crystal, space group, system, functional, remark, result
orthorhombic CsHClF, "Ima2, No. 46", "Se at the Cl position, site fraction 1/8", HSE06@PBE, -, calculated largest eigenvalue gap in the neighborhood of the Fermi level 2.804 eV; calculated E_LUMO − E_HOMO 1.800 eV; total spin magnetic moment of the cell 1 μB; maximum local spin moment 0.344 μB
monoclinic In₂Te₂S (010) surface, "Cm, No. 8", film 4.3 angstroms in thickness, DFT-LDA, doubtful: it includes the strain energy of another functional's geometry, surface formation energy 0.34 J/m^2
AlCl3, C2/m, "sheet, 1 layer", PBE+D3(BJ), -, CBM depth below vacuum 2.34 eV
cubic osmium diselenide (OsSe₂), "Pa-3, No. 205", "(001) facet, film 11.9 angstroms in thickness", PW91, -, CBM depth below vacuum 4.66 eV